DFT results

[HSE06 ΔSCF on r²SCAN+rVV10 geometries] clean In0.5Ga0.5As(110) surface, F atom (in F3S, which has no bond to the surface; bonded to S; F-S 1.58 Å) of reacted SF6 (split into F3S (with no bond to the surface), F (on In), F (on As) and F (on Ga)), at a coverage of 0.69/nm² (remark: its lab check passed, but had no case like this; the alloy is an ordered stand-in; other products may be lower; less sure, as electrons probably drifted into a level that the hole pulls down): F 1s binding energy (referenced to the vacuum level of the adsorbate-free surface, calibrated to one measured line) = 692.81 eV
[rev-vdW-DF2] H abstraction from CH3CH2I* to give CH3CHI* and H* on Mo(110) bearing 1.7 PhEt per nm², 1.75 nm² cell, PhEt: ethylbenzene (remark: not checked against measurements; an adsorbed state may be short-lived; the search may have missed a lower arrangement of the layer): reaction energy for separately adsorbed reactants and products = 1.79 eV